First-principles data

| formula | symmetry | system | expt. | functional | calculated electronic band gap [eV] |
|---|---|---|---|---|---|
| In₂PAs | No. 115 | - | - | HSE06 hybrid DFT | 0.44 |
| KLaTe₂ | No. 166 | uniaxial strain ∥ [1-100]: -3%, transverse dimensions constant | - | DFT (PBEsol) | 1.30 |
| SnSiO₄ | No. 65 | - | - | HSE06 hybrid DFT | 4.27 |
| tungstic oxide | No. 221 | (110) in-plane biaxial strain of +1% | unstrained WO3 (monoclinic, P21/c): band gap = 2.8 eV | GW (G0W0 from LDA) | 1.15 |